Computed values

[phonons alone in r2SCAN, at 300 K] Sc₄TiN₅ (I4/mmm, tetragonal): electron MFP at 300 K (r²SCAN, incl. SOC correction if any) = 10.5 nm, resistivity due to electron-phonon scattering at 300 K = 30.69 uOhm cm
[the Boltzmann equation for a metal (on r2SCAN's electron-phonon coupling, with PBEsol's spin-orbit correction)] PdTl₂ (I4/mcm, tetragonal): electron MFP at 300 K (r²SCAN, incl. SOC correction if any) = 4.8 nm, resistivity due to phonon scattering at 300 K, calculated with the r2SCAN functional and any correction for spin-orbit interaction = 40.12 uOhm cm, r2SCAN resistivity of a square wire of width 8 nm at 300 K, including any spin-orbit correction = 55.6 uOhm cm, Drude momentum relaxation time of electrons at 300 K in r2SCAN, with any spin-orbit coupling correction included = 5.7 fs, resistivity anisotropy ρ_max/ρ_min = 1.56, lowest principal resistivity ρ_min at 300 K (phonon scattering only) = 35.33 uOhm cm